Calculated properties

CaMgRuH6 (F-43m)
functional: DFT-r2SCAN
E_f: -0.54 eV per atom

TlCsGeI4 (I4mm)
functional: r2SCAN+rVV10
E_f: -0.81 eV per atom

Ba3GeO (Pnma)
functional: r2SCAN+rVV10
E_f: -1.56 eV per atom

TiNi4Cu3 (I4/mmm)
functional: DFT-r2SCAN
E_f: -0.14 eV per atom

ZnZr2Sc (I4/mmm)
functional: DFT-r2SCAN
E_f: -0.17 eV per atom

LiZrCO7P (P21)
functional: DFT-r2SCAN
E_f: -2.51 eV per atom

DyRh4B4 (P42/nmc)
functional: DFT-r2SCAN
E_f: -0.65 eV per atom

Ca2PtGe (P21/m)
functional: DFT-r2SCAN
E_f: -0.87 eV per atom

ZnPt3Mg2 (P-3m1)
functional: DFT-r2SCAN
E_f: -0.78 eV per atom

AgPt9Mg2 (P4/mmm)
functional: DFT-r2SCAN
E_f: -0.42 eV per atom

TcAg3Br7 (Cm)
functional: r2SCAN+rVV10
E_f: -0.43 eV per atom

Ni2SbSe2 (P63/mmc)
functional: r2SCAN+rVV10
E_f: -0.32 eV per atom

AlMo2W (P42/mmc)
functional: DFT-r2SCAN
E_f: -0.20 eV per atom

Ca3K2I8 (C2/m)
functional: r2SCAN+rVV10
E_f: -1.78 eV per atom

ThBa2O4 (Pbam)
functional: DFT-r2SCAN
E_f: -3.40 eV per atom

Ag3Gd2CsTe5 (Cmcm)
functional: r2SCAN+rVV10
E_f: -1.04 eV per atom

ZnAgTl2F6 (I4/mmm)
functional: DFT-r2SCAN
E_f: -1.97 eV per atom

Zn2AuNi (I4/mmm)
functional: DFT-r2SCAN
E_f: -0.21 eV per atom

Pt3IrLa2As4 (P-4m2)
functional: DFT-r2SCAN
E_f: -0.95 eV per atom

Nb6Sr14O29 (P1)
functional: DFT-r2SCAN
E_f: -3.11 eV per atom

Sn2CuLa3 (Pnma)
functional: DFT-r2SCAN
E_f: -0.74 eV per atom

CuZn2GeSe4 (I-42m)
functional: DFT-r2SCAN
E_f: -0.47 eV per atom

NpPd2Cs2S4 (C2/m)
functional: r2SCAN+rVV10
E_f: -1.24 eV per atom

CaBa5 (P4/mmm)
functional: DFT-r2SCAN
E_f: 0.00 eV per atom

Mn2Fe3NbP6O24 (R3)
functional: r2SCAN+U
E_f: -2.39 eV per atom

Zr3TeI7 (P3m1)
functional: r2SCAN+rVV10
E_f: -1.10 eV per atom

C16H19NO (P-1)
functional: r2SCAN+rVV10
E_f: -0.12 eV per atom

PtGeBi (P213)
functional: DFT-r2SCAN
E_f: -0.24 eV per atom

Y8ZnAs3Te4 (R-3m)
functional: r2SCAN+rVV10
E_f: -1.56 eV per atom

PdBa2P (P21/m)
functional: r2SCAN+rVV10
E_f: -0.90 eV per atom

MoUBa2O6 (Fm-3m)
functional: r2SCAN+U
E_f: -3.14 eV per atom

SnZn2Se4 (P-42m)
functional: r2SCAN+rVV10
E_f: -0.63 eV per atom